PET-OMAD-S (machine-learned potential) run on Au7In2Ga2 in #12 finished: heat of formation = -0.14 eV atom⁻¹
PET-OMat-S (machine-learned potential) run on EuLaPd2As2 in #164 finished: heat of formation = -1.16 eV atom⁻¹
PET-OMAD-S (machine-learned potential) run on ordered In0.5Ga0.5Bi in #122 finished: heat of formation = 0.06 eV atom⁻¹
HSE06 run on HfVNi4 in #59 (remark: doubtful: it includes the strain energy of another functional's geometry) finished: heat of formation = -0.27 eV atom⁻¹
LDA run on Mo2CrS2Se4 in #156 (remark: not the ground state; doubtful: it includes the strain energy of another functional's geometry) finished: heat of formation = -0.68 eV atom⁻¹
PBEsol run on CoRh3As4S4 in #146 finished: heat of formation = -0.66 eV atom⁻¹
PET-MAD-S 1.6+D3(BJ) (machine-learned potential) run on Cu2HgSiTe3S in Pc finished: heat of formation = -0.21 eV atom⁻¹
r2SCAN run on ScBi2FeO6 in R-3 finished: heat of formation = -1.97 eV atom⁻¹